DFT results

[HSE06] K2Sn2O3 (space group P42/nnm): calculated least direct gap = 1.79 eV, calculated band gap with spin-orbit coupling = 1.78 eV
[HSE06] BaSrBiInS5 (space group No. 36): calculated least direct gap = 2.81 eV, calculated band gap with spin-orbit coupling = 2.09 eV
[HSE06] HfRu(CN)6 (space group No. 225): calculated least direct gap = 4.03 eV, calculated band gap with spin-orbit coupling = 3.73 eV
[HSE06] Ba2(BO3)Br (space group No. 164): calculated least direct gap = 4.91 eV